AcAu₄Zn₆ (P6̄m2, #187), (112̄2) slab; r²SCAN; work function φ 3.70 eV
TiOF (P2₁/c, #14), (100) slab; r²SCAN; work function φ 3.12 eV